First-principles data

| formula | functional | result |
|---|---|---|
| Fm-3m Co2MnGa(100) grown on C2/m Al2O3(100) | r2SCAN+rVV10 | shortest distance across 2.09 Å; interface dipole 1.10 eV |
| I-42m Cu2ZnGeS4(001) grown on P-43m Cu3TaS4(100) | r2SCAN+rVV10 | shortest distance across 2.25 Å |
| Pm-3m NbRh3(110) grown on Cc Cu2GeSe3(010) | r2SCAN+rVV10 | shortest distance across 2.42 Å; interface dipole -0.826 eV |
| Fm-3m NdTe(100) grown on Pnma YF3(010) | r2SCAN+rVV10 | shortest distance across 2.53 Å; interface dipole 0.151 eV |
| I4/mcm Ni2B(110) grown on Fm-3m PbS(100), coincidence cell 2 | r2SCAN+rVV10 | shortest distance across 2.17 Å; interface dipole 0.812 eV |
| Fm-3m ScSe(100) grown on P4/nmm WO3(001) | r2SCAN+rVV10 | shortest distance across 2.00 Å; interface dipole -2.70 eV |
| Pnnm CaCl2(010) grown on P3221 SiO2(10-10), coincidence cell 4 | r2SCAN+rVV10 | shortest distance across 2.05 Å |
| Fm-3m Ni(100) grown on Pnma ScAlO3(100) | r2SCAN+rVV10 | shortest distance across 1.94 Å; interface dipole 1.31 eV |